DFT results

Cmcm V2B3(010)/F-43m AlSb(110) interface by r2SCAN+rVV10 with HSE06 band edges (remark: this method failed a lab check: a barrier's change between two metals on one substrate) → Φ_Bn 1.02 eV, Φ_Bp 0.54 eV
Au3In on InGaAs2(110) by r2SCAN with HSE06 band edges (remark: this method failed its lab check) → Φ_Bn 0.14 eV, Φ_Bp 0.37 eV
Pt3Sn(111)/HfSiO4(101) (zircon structure) stack by r2SCAN+rVV10 with HSE06 band edges → Φ_Bn 4.08 eV
Ti4P3/β-Ga2O3(100) stack by r2SCAN with HSE06 band edges (remark: this method failed its lab check) → Φ_Bn 0.11 eV, Φ_Bp 4.07 eV
R-3m SrSn2As2(0001)/F-43m ZnS(110) interface by r2SCAN+rVV10 with HSE06 band edges (remark: this method failed a lab check: a barrier's change between two metals on one substrate) → Φ_Bn 1.26 eV, Φ_Bp 2.14 eV
Pnma Ni3B(011)/Pca2_1 ZrO2(100) interface by r2SCAN+rVV10 with HSE06 band edges (remark: this method failed a lab check: a barrier's change between two metals on one substrate) → Φ_Bn 1.64 eV, Φ_Bp 3.86 eV
La0.7Sc0.3O1.5 deposited on 4H-SiC by r2SCAN with hybrid band edges (remark: a learned potential made the glass; this method failed a lab check: barrier for electrons) → conduction band offset (barrier for electrons) 0.211 eV
I4/mcm Hf2Si(001)/P-4m2 HgCdTe2(001) [zincblende (100)] interface by r2SCAN+rVV10 with HSE06 band edges (remark: this method failed a lab check: a barrier's change between two metals on one substrate) → Φ_Bn -0.50 eV, Φ_Bp 0.94 eV
Ba(110)/In2O3(01−12) (corundum structure) stack by r2SCAN+rVV10 with HSE06 band edges → Φ_Bn -0.70 eV
VP/AlGaN2(0001) stack by r2SCAN with HSE06 band edges (remark: this method failed its lab check) → Φ_Bn 2.24 eV, Φ_Bp 1.94 eV
CuZn(110) on Zr-ended CaZrO3(010) (orthorhombic perovskite structure) by r2SCAN+rVV10 with HSE06 band edges → Φ_Bn 2.23 eV
ZrSi2/Si(100) stack, with Ag segregated at the interface by r2SCAN with HSE06 band edges (remark: this method failed its lab check) → Φ_Bn 0.17 eV, Φ_Bp 0.95 eV